When a nanosheet of PtS2 (platinum sulfide) in P-3m1 (1 layer) is calculated with HSEsol, the CBM depth below vacuum is 4.44 eV.

We ran DFT-PBEsol on the rock-salt AgCl(0 0 1) surface (8.4 Å film) and found that its CBM depth below vacuum is 4.61 eV. In experiments on AgCl (Fm-3m), the electron affinity is 3 eV.

When the Ga2NAs(11-20) surface in P3m1 (7.1 Å film) is calculated with r²SCAN+D4, the CBM depth below vacuum is 4.30 eV.

When the CsTlClI(1 1 0) surface in P4mm (17.1 Å film) is calculated with DFT (LDA), the CBM depth below vacuum is 2.55 eV.

We ran BLYP on the (11-20) surface plane of BaAl2P2 (barium aluminum phosphide) in P6_3/mmc (4.0 Å film) and found that its CBM depth below vacuum is 1.41 eV.

We ran PW91 on a sheet of BiTeCl in P63mc (3 layers) (remark: doubtful) and found that its CBM depth below vacuum is 6.63 eV.

When the cristobalite-like GeSe2(1 1 0) surface in I-42d (8.2 Å film) is calculated with DFT-PBE, the CBM depth below vacuum is 4.21 eV.

We ran SCAN on the cubic GaSb(1 1 0) surface (11.0 Å film) and found that its CBM depth below vacuum is 4.14 eV. Experiment gives it an electron affinity of 4.06 eV (single crystal, (110) face, photoelectric threshold minus gap).

When the (11-20) surface of InGaPAs in R3m (6.2 Å film) is calculated with PBEsol+D3(BJ), the CBM depth below vacuum is 4.55 eV.

When the (110) surface of RbAu in Pm-3m (11.9 Å film) is calculated with HSE06@PBE, the CBM depth below vacuum is 2.56 eV.

We ran DFT-PBE on the α-CdSO4(1 0 0) surface (6.6 Å film) and found that its CBM depth below vacuum is 4.71 eV.

When the AgO4I(1 0 0) surface in I-42m (10.4 Å film) is calculated with DFT-r2SCAN, the CBM depth below vacuum is 6.30 eV.